{"formula": "a free-standing (001) film of 2 cation layers cut from monoclinic (P21/c) HfO2", "case": "bare", "xc": "one-shot HSE06 on r2SCAN+rVV10 orbitals and geometries", "remark": "not checked against measurements; it may have no barrier to the lower form; only metastable; the k-mesh can miss a band edge", "electron affinity (EA) from the bulk conduction band minimum, higher-vacuum-level face [eV]": 2.41, "bulk-referenced electron affinity (lower-vacuum-level side) [eV]": 2.40}
{"formula": "vacuum-separated Hf₀.₅Zr₀.₅O₂ (100) slab containing 2 cation layers and constructed from the monoclinic structure (space group P21/c)", "case": "Hf and Zr in alternate planes, bare", "xc": "HSE06 on r2SCAN+rVV10 geometries", "remark": "not checked against measurements; the k-mesh can miss a band edge", "mean electron affinity χ of the two faces, referenced to the bulk conduction band minimum [eV]": 2.98}
{"formula": "substrate-free ZrO₂ film with a thickness of 5 cation layers, cut parallel to the (111) plane of the polar Pca21 crystal", "case": "polar axis c, with 4 × (O replaced by 2 F) on each face per 46 Å² cell", "xc": "r2SCAN+rVV10", "remark": "not checked against measurements; the k-mesh can miss a band edge", "electron affinity χ of the positively poled surface, referenced to the bulk conduction band minimum [eV]": 4.14, "bulk-referenced electron affinity (negative polarization face) [eV]": 4.83}